Calculated properties

Within AM05, Cu3Ag3Sn2Sb2 (space group Pm) (remark: doubtful: it includes the strain energy of another functional's geometry) is found to have an excess enthalpy over a mechanical mixture of P21/m Ag3SnSb and P21/m Cu3SnSb of 24.51 meV/atom.